formula, symmetry, case, method, remark, result
GaN, -, "(P_N–Gaᵢ) defect complex, ground-state structure at each charge state q", HSE06, not checked against measurements, "change in charged-state formation energy at E_F = VBM, q = +3, hydrostatic ΔV/V = -1.5% 536 meV; change in charged-state formation energy at E_F = VBM, q = +3, hydrostatic ΔV/V = +1.5% -524 meV; ΔE_form (-2% biaxial strain, (001) plane, q = +3, E_F at VBM) 1281 meV; ΔE_form (+2% biaxial strain, (001) plane, q = +3, E_F at VBM) -800 meV; ΔE_form (-1% strain, uniaxial stress ∥ [100], q = +3, E_F at VBM, most stable orientation) 316 meV; ΔE_form (+1% strain, uniaxial stress ∥ [100], q = +3, E_F at VBM, most stable orientation) -114 meV"
cuprite (Cu₂O), -, "(Cl_O–V_Cu) defect complex, ground-state structure at each charge state q", HSE06, not checked against measurements, "formation energy relative to the unstrained crystal at -1.5% hydrostatic volume strain, defect charge 0 34 meV; formation energy relative to the unstrained crystal at +1.5% hydrostatic volume strain, defect charge 0 -62 meV; ΔE_f at -2% biaxial strain in the (001) plane, lowest-energy defect orientation, q = 0 10 meV; ΔE_f at +2% biaxial strain in the (001) plane, lowest-energy defect orientation, q = 0 -27 meV; E_form(ε = -1%) − E_form(ε = 0), uniaxial σ ∥ [110], q = 0, lowest-energy orientation -1 meV; E_form(ε = +1%) − E_form(ε = 0), uniaxial σ ∥ [110], q = 0, lowest-energy orientation -7 meV"
monoclinic HfO₂, -, "(In_Hf–N_O) defect complex, ground-state structure at each charge state q", HSE06, not checked against measurements, "change in charged-state formation energy at E_F = VBM, q = +4, hydrostatic ΔV/V = -1.5% 250 meV; change in charged-state formation energy at E_F = VBM, q = +4, hydrostatic ΔV/V = +1.5% -295 meV; ΔE_form (-2% biaxial strain, (001) plane, q = +4, E_F at VBM) -21 meV; ΔE_form (+2% biaxial strain, (001) plane, q = +4, E_F at VBM) -345 meV; change in defect formation energy at -1% strain under uniaxial stress along [100], charge state +4, Fermi level at the VBM 10 meV; change in defect formation energy at +1% strain under uniaxial stress along [100], charge state +4, Fermi level at the VBM -23 meV"
rutile GeO₂, -, "(As_Ge–Sb_Ge) defect complex, ground-state structure at each charge state q", HSE06, the pair may not be bound; not checked against measurements, "change in charged-state formation energy at E_F = VBM, q = +2, hydrostatic ΔV/V = -1.5% 154 meV; change in charged-state formation energy at E_F = VBM, q = +2, hydrostatic ΔV/V = +1.5% -151 meV; ΔE_form (-2% biaxial strain, (001) plane, q = +2, E_F at VBM) 226 meV; ΔE_form (+2% biaxial strain, (001) plane, q = +2, E_F at VBM) -270 meV; change in defect formation energy at -1% strain under uniaxial stress along [100], charge state +2, Fermi level at the VBM 19 meV; change in defect formation energy at +1% strain under uniaxial stress along [100], charge state +2, Fermi level at the VBM -48 meV"
hafnon (HfSiO₄), -, "vanadium-on-hafnium substitution, ground-state structure at each charge state q", HSE06, the supercell may bias an open shell's anisotropy; not checked against measurements, "change in charged-state formation energy at E_F = VBM, q = -1, hydrostatic ΔV/V = -1.5% -52 meV; change in charged-state formation energy at E_F = VBM, q = -1, hydrostatic ΔV/V = +1.5% 37 meV; ΔE_form (-2% biaxial strain, (001) plane, q = -1, E_F at VBM) -194 meV; ΔE_form (+2% biaxial strain, (001) plane, q = -1, E_F at VBM) 72 meV; ΔE_form (-1% strain, uniaxial stress ∥ [100], q = -1, E_F at VBM, most stable orientation) -62 meV; ΔE_form (+1% strain, uniaxial stress ∥ [100], q = -1, E_F at VBM, most stable orientation) 5 meV"
A-La₂O₃, -, "(Y_La–V_O) defect complex, ground-state structure at each charge state q", HSE06, not checked against measurements, "formation energy relative to the unstrained crystal at -1.5% hydrostatic volume strain, defect charge 0 0 meV; formation energy relative to the unstrained crystal at +1.5% hydrostatic volume strain, defect charge 0 -11 meV; formation enthalpy change of the defect in charge state 0 with -2% equibiaxial strain in the (001) plane -55 meV; formation enthalpy change of the defect in charge state 0 with +2% equibiaxial strain in the (001) plane 26 meV; E_form(ε = -1%) − E_form(ε = 0), uniaxial σ ∥ [100], q = 0, lowest-energy orientation -9 meV; E_form(ε = +1%) − E_form(ε = 0), uniaxial σ ∥ [100], q = 0, lowest-energy orientation 1 meV"
diamond (C), -, "(B_C–Cᵢ) defect complex, ground-state structure at each charge state q", HSE06, the spin is unsure, "change in charged-state formation energy at E_F = VBM, q = -1, hydrostatic ΔV/V = -1.5% 551 meV; change in charged-state formation energy at E_F = VBM, q = -1, hydrostatic ΔV/V = +1.5% -540 meV; E_f(ε) − E_f(0) for charge state q = -1 with E_F at the VBM, biaxial strain ε = -2% in the (001) plane, most favorable orientation 417 meV; E_f(ε) − E_f(0) for charge state q = -1 with E_F at the VBM, biaxial strain ε = +2% in the (001) plane, most favorable orientation -1912 meV; ΔE_form (-1% strain, uniaxial stress ∥ [110], q = -1, E_F at VBM, most stable orientation) 82 meV; ΔE_form (+1% strain, uniaxial stress ∥ [110], q = -1, E_F at VBM, most stable orientation) -487 meV"
bixbyite Sc₂O₃, -, "(Mg_Sc–Mg_Sc) defect complex, ground-state structure at each charge state q", HSE06, the pair may not be bound; not checked against measurements, "change in charged-state formation energy at E_F = VBM, q = -2, hydrostatic ΔV/V = -1.5% -13 meV; change in charged-state formation energy at E_F = VBM, q = -2, hydrostatic ΔV/V = +1.5% 2 meV; E_f(ε) − E_f(0) for charge state q = -2 with E_F at the VBM, biaxial strain ε = -2% in the (001) plane, most favorable orientation -180 meV; E_f(ε) − E_f(0) for charge state q = -2 with E_F at the VBM, biaxial strain ε = +2% in the (001) plane, most favorable orientation -211 meV; ΔE_form (-1% strain, uniaxial stress ∥ [110], q = -2, E_F at VBM, most stable orientation) -44 meV; ΔE_form (+1% strain, uniaxial stress ∥ [110], q = -2, E_F at VBM, most stable orientation) -43 meV"
monoclinic ZrO2, P21/c, "La on Zr's site next to N on O's site, in its lowest form at each charge", HSE06, the supercell may bias an open shell's anisotropy; not checked against measurements, "change in charged-state formation energy at E_F = VBM, q = +1, hydrostatic ΔV/V = -1.5% 300 meV; change in charged-state formation energy at E_F = VBM, q = +1, hydrostatic ΔV/V = +1.5% -308 meV; ΔE_form (-2% biaxial strain, (001) plane, q = +1, E_F at VBM) 474 meV; ΔE_form (+2% biaxial strain, (001) plane, q = +1, E_F at VBM) -621 meV; change in defect formation energy at -1% strain under uniaxial stress along [100], charge state +1, Fermi level at the VBM 122 meV; change in defect formation energy at +1% strain under uniaxial stress along [100], charge state +1, Fermi level at the VBM -129 meV"
zinc-blende GaP, F-43m, "N on P's site next to Si on Ga's site, in its lowest form at each charge", HSE06, not checked against measurements, "change in charged-state formation energy at E_F = VBM, q = -1, hydrostatic ΔV/V = -1.5% -170 meV; change in charged-state formation energy at E_F = VBM, q = -1, hydrostatic ΔV/V = +1.5% 156 meV; E_f(ε) − E_f(0) for charge state q = -1 with E_F at the VBM, biaxial strain ε = -2% in the (001) plane, most favorable orientation -493 meV; E_f(ε) − E_f(0) for charge state q = -1 with E_F at the VBM, biaxial strain ε = +2% in the (001) plane, most favorable orientation 32 meV; ΔE_form (-1% strain, uniaxial stress ∥ [110], q = -1, E_F at VBM, most stable orientation) -190 meV; ΔE_form (+1% strain, uniaxial stress ∥ [110], q = -1, E_F at VBM, most stable orientation) -73 meV"
cubic Y2O3, Ia-3, "Si on Y's site next to a vacancy of Y, in its lowest form at each charge", HSE06, not checked against measurements, "change in charged-state formation energy at E_F = VBM, q = -2, hydrostatic ΔV/V = -1.5% -53 meV; change in charged-state formation energy at E_F = VBM, q = -2, hydrostatic ΔV/V = +1.5% 27 meV; E_f(ε) − E_f(0) for charge state q = -2 with E_F at the VBM, biaxial strain ε = -2% in the (001) plane, most favorable orientation -344 meV; E_f(ε) − E_f(0) for charge state q = -2 with E_F at the VBM, biaxial strain ε = +2% in the (001) plane, most favorable orientation -341 meV; ΔE_form (-1% strain, uniaxial stress ∥ [110], q = -2, E_F at VBM, most stable orientation) -71 meV; ΔE_form (+1% strain, uniaxial stress ∥ [110], q = -2, E_F at VBM, most stable orientation) -61 meV"
low quartz (SiO₂), -, "(V_O–V_Si) defect complex, ground-state structure at each charge state q", HSE06, depends on the cell's size; not checked against measurements, "change in charged-state formation energy at E_F = VBM, q = -2, hydrostatic ΔV/V = -1.5% -281 meV; ΔE_form (-2% biaxial strain, (001) plane, q = -2, E_F at VBM) -705 meV; ΔE_form (-1% strain, uniaxial stress ∥ [100], q = -2, E_F at VBM, most stable orientation) -401 meV; ΔE_form (+1% strain, uniaxial stress ∥ [100], q = -2, E_F at VBM, most stable orientation) -27 meV"
β-Si₃N₄, -, "(C_Si–Ti_Si) defect complex, ground-state structure at each charge state q", HSE06, the supercell may bias an open shell's anisotropy; not checked against measurements, "change in charged-state formation energy at E_F = VBM, q = -1, hydrostatic ΔV/V = -1.5% 53 meV; change in charged-state formation energy at E_F = VBM, q = -1, hydrostatic ΔV/V = +1.5% -68 meV; ΔE_form (+2% biaxial strain, (001) plane, q = -1, E_F at VBM) -434 meV; ΔE_form (-1% strain, uniaxial stress ∥ [100], q = -1, E_F at VBM, most stable orientation) -53 meV; ΔE_form (+1% strain, uniaxial stress ∥ [100], q = -1, E_F at VBM, most stable orientation) -188 meV"
3C-SiC, -, "(O_C–V_Si) defect complex, ground-state structure at each charge state q", HSE06, not checked against measurements, "change in charged-state formation energy at E_F = VBM, q = +1, hydrostatic ΔV/V = -1.5% 2 meV; change in charged-state formation energy at E_F = VBM, q = +1, hydrostatic ΔV/V = +1.5% -15 meV; E_f(ε) − E_f(0) for charge state q = +1 with E_F at the VBM, biaxial strain ε = -2% in the (001) plane, most favorable orientation 5 meV; E_f(ε) − E_f(0) for charge state q = +1 with E_F at the VBM, biaxial strain ε = +2% in the (001) plane, most favorable orientation 49 meV; ΔE_form (-1% strain, uniaxial stress ∥ [110], q = +1, E_F at VBM, most stable orientation) 19 meV; ΔE_form (+1% strain, uniaxial stress ∥ [110], q = +1, E_F at VBM, most stable orientation) -3 meV"
sapphire (Al₂O₃), -, "(Si_Al–Zr_Al) defect complex, ground-state structure at each charge state q", HSE06, not checked against measurements, "formation energy relative to the unstrained crystal at -1.5% hydrostatic volume strain, defect charge 0 410 meV; formation energy relative to the unstrained crystal at +1.5% hydrostatic volume strain, defect charge 0 -400 meV; formation enthalpy change of the defect in charge state 0 with -2% equibiaxial strain in the (001) plane 986 meV; formation enthalpy change of the defect in charge state 0 with +2% equibiaxial strain in the (001) plane -946 meV; E_form(ε = -1%) − E_form(ε = 0), uniaxial σ ∥ [100], q = 0, lowest-energy orientation 169 meV; E_form(ε = +1%) − E_form(ε = 0), uniaxial σ ∥ [100], q = 0, lowest-energy orientation -170 meV"
GaSb, -, "point defect Ga_Sb, ground-state structure at each charge state q", HSE06, not checked against measurements, "change in charged-state formation energy at E_F = VBM, q = -2, hydrostatic ΔV/V = -1.5% -40 meV; change in charged-state formation energy at E_F = VBM, q = -2, hydrostatic ΔV/V = +1.5% 33 meV; E_f(ε) − E_f(0) for charge state q = -2 with E_F at the VBM, biaxial strain ε = -2% in the (001) plane, most favorable orientation -232 meV; E_f(ε) − E_f(0) for charge state q = -2 with E_F at the VBM, biaxial strain ε = +2% in the (001) plane, most favorable orientation -238 meV; ΔE_form (-1% strain, uniaxial stress ∥ [110], q = -2, E_F at VBM, most stable orientation) -136 meV; ΔE_form (+1% strain, uniaxial stress ∥ [110], q = -2, E_F at VBM, most stable orientation) -55 meV"
ZnTe, -, "(V_Zn–Hᵢ) defect complex, ground-state structure at each charge state q", HSE06, not checked against measurements, "change in charged-state formation energy at E_F = VBM, q = -1, hydrostatic ΔV/V = -1.5% -40 meV; change in charged-state formation energy at E_F = VBM, q = -1, hydrostatic ΔV/V = +1.5% 29 meV; E_f(ε) − E_f(0) for charge state q = -1 with E_F at the VBM, biaxial strain ε = -2% in the (001) plane, most favorable orientation -124 meV; E_f(ε) − E_f(0) for charge state q = -1 with E_F at the VBM, biaxial strain ε = +2% in the (001) plane, most favorable orientation -77 meV; ΔE_form (-1% strain, uniaxial stress ∥ [110], q = -1, E_F at VBM, most stable orientation) -66 meV; ΔE_form (+1% strain, uniaxial stress ∥ [110], q = -1, E_F at VBM, most stable orientation) -22 meV"
rock-salt TaC, -, point defect Hf_Ta, PBEsol, not checked against measurements, change in defect formation energy at -1.5% volumetric strain under hydrostatic deformation 68 meV; change in defect formation energy at +1.5% volumetric strain under hydrostatic deformation -68 meV; formation energy relative to the unstrained crystal at -2% biaxial strain in the (001) plane 149 meV; formation energy relative to the unstrained crystal at +2% biaxial strain in the (001) plane -150 meV; change in defect formation energy at -1% strain under uniaxial stress along [100] 32 meV; change in defect formation energy at +1% strain under uniaxial stress along [100] -34 meV
Ge, -, "point defect Hg_Ge, ground-state structure at each charge state q", HSE06, -, "change in charged-state formation energy at E_F = VBM, q = -1, hydrostatic ΔV/V = -1.5% 74 meV; change in charged-state formation energy at E_F = VBM, q = -1, hydrostatic ΔV/V = +1.5% -74 meV; E_f(ε) − E_f(0) for charge state q = -1 with E_F at the VBM, biaxial strain ε = -2% in the (001) plane, most favorable orientation -52 meV; E_f(ε) − E_f(0) for charge state q = -1 with E_F at the VBM, biaxial strain ε = +2% in the (001) plane, most favorable orientation -402 meV; ΔE_form (-1% strain, uniaxial stress ∥ [110], q = -1, E_F at VBM, most stable orientation) -88 meV; ΔE_form (+1% strain, uniaxial stress ∥ [110], q = -1, E_F at VBM, most stable orientation) -101 meV"
β-Ga2O3, C2/m, "Cl on O's site next to Mg on Ga's site, in its lowest form at each charge", HSE06, not checked against measurements, "formation energy relative to the unstrained crystal at -1.5% hydrostatic volume strain, defect charge 0 203 meV; formation energy relative to the unstrained crystal at +1.5% hydrostatic volume strain, defect charge 0 -201 meV; formation enthalpy change of the defect in charge state 0 with -2% equibiaxial strain in the (001) plane 306 meV; formation enthalpy change of the defect in charge state 0 with +2% equibiaxial strain in the (001) plane -287 meV; strain-induced shift in formation energy for charge state q = 0, uniaxial stress along [100], ε = -1% 27 meV; strain-induced shift in formation energy for charge state q = 0, uniaxial stress along [100], ε = +1% -27 meV"
AlN, -, "(Ge_Al–Mg_Al) defect complex, ground-state structure at each charge state q", HSE06, not checked against measurements, "formation energy relative to the unstrained crystal at -1.5% hydrostatic volume strain, defect charge 0 101 meV; formation energy relative to the unstrained crystal at +1.5% hydrostatic volume strain, defect charge 0 -100 meV; formation enthalpy change of the defect in charge state 0 with -2% equibiaxial strain in the (001) plane 204 meV; formation enthalpy change of the defect in charge state 0 with +2% equibiaxial strain in the (001) plane -213 meV; E_form(ε = -1%) − E_form(ε = 0), uniaxial σ ∥ [100], q = 0, lowest-energy orientation 34 meV; E_form(ε = +1%) − E_form(ε = 0), uniaxial σ ∥ [100], q = 0, lowest-energy orientation -43 meV"
zinc-blende GaAs, F-43m, "Ga on As's site next to Mg on Ga's site, in its lowest form at each charge", HSE06, -, "formation energy relative to the unstrained crystal at -1.5% hydrostatic volume strain, defect charge 0 91 meV; formation energy relative to the unstrained crystal at +1.5% hydrostatic volume strain, defect charge 0 -96 meV; ΔE_f at -2% biaxial strain in the (001) plane, lowest-energy defect orientation, q = 0 19 meV; ΔE_f at +2% biaxial strain in the (001) plane, lowest-energy defect orientation, q = 0 -211 meV; E_form(ε = -1%) − E_form(ε = 0), uniaxial σ ∥ [110], q = 0, lowest-energy orientation -14 meV; E_form(ε = +1%) − E_form(ε = 0), uniaxial σ ∥ [110], q = 0, lowest-energy orientation -92 meV"
zinc-blende Si₀.₅Ge₀.₅, F4̄3m, "(P_Si–V_Si) defect complex, chemically ordered alloy, most stable configuration at every charge state", HSE06, the spin is unsure; not checked against measurements, "formation energy relative to the unstrained crystal at -1.5% hydrostatic volume strain, defect charge 0 -152 meV; formation energy relative to the unstrained crystal at +1.5% hydrostatic volume strain, defect charge 0 126 meV; ΔE_f at -2% biaxial strain in the (001) plane, lowest-energy defect orientation, q = 0 -614 meV; ΔE_f at +2% biaxial strain in the (001) plane, lowest-energy defect orientation, q = 0 8 meV; E_form(ε = -1%) − E_form(ε = 0), uniaxial σ ∥ [110], q = 0, lowest-energy orientation -194 meV; E_form(ε = +1%) − E_form(ε = 0), uniaxial σ ∥ [110], q = 0, lowest-energy orientation -21 meV"
InP, -, "point defect Cr_In, ground-state structure at each charge state q", HSE06, -, "formation energy relative to the unstrained crystal at -1.5% hydrostatic volume strain, defect charge 0 -74 meV; formation energy relative to the unstrained crystal at +1.5% hydrostatic volume strain, defect charge 0 69 meV; ΔE_f at -2% biaxial strain in the (001) plane, lowest-energy defect orientation, q = 0 -201 meV; ΔE_f at +2% biaxial strain in the (001) plane, lowest-energy defect orientation, q = 0 16 meV; E_form(ε = -1%) − E_form(ε = 0), uniaxial σ ∥ [110], q = 0, lowest-energy orientation -36 meV; E_form(ε = +1%) − E_form(ε = 0), uniaxial σ ∥ [110], q = 0, lowest-energy orientation -24 meV"
wurtzite BeO, P63mc, "Li on Be's site next to a vacancy of O, in its lowest form at each charge", HSE06, not checked against measurements, "formation energy relative to the unstrained crystal at -1.5% hydrostatic volume strain, defect charge 0 87 meV; formation energy relative to the unstrained crystal at +1.5% hydrostatic volume strain, defect charge 0 -94 meV; formation enthalpy change of the defect in charge state 0 with -2% equibiaxial strain in the (001) plane 171 meV; formation enthalpy change of the defect in charge state 0 with +2% equibiaxial strain in the (001) plane -240 meV; E_form(ε = -1%) − E_form(ε = 0), uniaxial σ ∥ [100], q = 0, lowest-energy orientation 31 meV; E_form(ε = +1%) − E_form(ε = 0), uniaxial σ ∥ [100], q = 0, lowest-energy orientation -53 meV"
MgO, -, "(Al_Mg–N_O) defect complex, ground-state structure at each charge state q", HSE06, the pair may not be bound; the supercell may bias an open shell's anisotropy; not checked against measurements, "change in charged-state formation energy at E_F = VBM, q = +2, hydrostatic ΔV/V = -1.5% 41 meV; change in charged-state formation energy at E_F = VBM, q = +2, hydrostatic ΔV/V = +1.5% -42 meV; E_f(ε) − E_f(0) for charge state q = +2 with E_F at the VBM, biaxial strain ε = -2% in the (001) plane, most favorable orientation 146 meV; E_f(ε) − E_f(0) for charge state q = +2 with E_F at the VBM, biaxial strain ε = +2% in the (001) plane, most favorable orientation -74 meV; ΔE_form (-1% strain, uniaxial stress ∥ [110], q = +2, E_F at VBM, most stable orientation) 66 meV; ΔE_form (+1% strain, uniaxial stress ∥ [110], q = +2, E_F at VBM, most stable orientation) 62 meV"
zinc-blende ZnS, F-43m, "Ag on Zn's site next to interstitial H, in its lowest form at each charge", HSE06, the pair may not be bound; not checked against measurements, "change in charged-state formation energy at E_F = VBM, q = -2, hydrostatic ΔV/V = -1.5% 90 meV; change in charged-state formation energy at E_F = VBM, q = -2, hydrostatic ΔV/V = +1.5% -96 meV; E_f(ε) − E_f(0) for charge state q = -2 with E_F at the VBM, biaxial strain ε = -2% in the (001) plane, most favorable orientation -21 meV; E_f(ε) − E_f(0) for charge state q = -2 with E_F at the VBM, biaxial strain ε = +2% in the (001) plane, most favorable orientation -298 meV; ΔE_form (-1% strain, uniaxial stress ∥ [110], q = -2, E_F at VBM, most stable orientation) -74 meV; ΔE_form (+1% strain, uniaxial stress ∥ [110], q = -2, E_F at VBM, most stable orientation) -90 meV"
HfZrO4, Pc, "La on Hf's site next to W on Hf's site, an ordered alloy, in its lowest form at each charge", HSE06, the supercell may bias an open shell's anisotropy; not checked against measurements, "change in charged-state formation energy at E_F = VBM, q = -1, hydrostatic ΔV/V = -1.5% 248 meV; change in charged-state formation energy at E_F = VBM, q = -1, hydrostatic ΔV/V = +1.5% -233 meV; ΔE_form (-2% biaxial strain, (001) plane, q = -1, E_F at VBM) 383 meV; ΔE_form (+2% biaxial strain, (001) plane, q = -1, E_F at VBM) -372 meV; change in defect formation energy at -1% strain under uniaxial stress along [100], charge state -1, Fermi level at the VBM 36 meV; change in defect formation energy at +1% strain under uniaxial stress along [100], charge state -1, Fermi level at the VBM -38 meV"
diamond cubic Si, Fd-3m, "S on Si's site next to interstitial Cl, in its lowest form at each charge", HSE06, -, "formation energy relative to the unstrained crystal at -1.5% hydrostatic volume strain, defect charge 0 188 meV; formation energy relative to the unstrained crystal at +1.5% hydrostatic volume strain, defect charge 0 -187 meV; ΔE_f at -2% biaxial strain in the (001) plane, lowest-energy defect orientation, q = 0 60 meV; ΔE_f at +2% biaxial strain in the (001) plane, lowest-energy defect orientation, q = 0 -443 meV; E_form(ε = -1%) − E_form(ε = 0), uniaxial σ ∥ [110], q = 0, lowest-energy orientation -38 meV; E_form(ε = +1%) − E_form(ε = 0), uniaxial σ ∥ [110], q = 0, lowest-energy orientation -164 meV"
CuAu-I ordered In₀.₅Ga₀.₅As, P4̄m2, "(S_As–V_Ga) defect complex, chemically ordered alloy, most stable configuration at every charge state", HSE06, not checked against measurements, "change in charged-state formation energy at E_F = VBM, q = -2, hydrostatic ΔV/V = -1.5% -105 meV; change in charged-state formation energy at E_F = VBM, q = -2, hydrostatic ΔV/V = +1.5% 86 meV; ΔE_form (-2% biaxial strain, (001) plane, q = -2, E_F at VBM) -256 meV; ΔE_form (+2% biaxial strain, (001) plane, q = -2, E_F at VBM) 71 meV; formation enthalpy change of the defect in charge state -2 with uniaxial loading along the tetragonal-cell [100] direction to -1% strain, preferred orientation, Fermi energy at the valence-band edge -146 meV; formation enthalpy change of the defect in charge state -2 with uniaxial loading along the tetragonal-cell [100] direction to +1% strain, preferred orientation, Fermi energy at the valence-band edge -43 meV"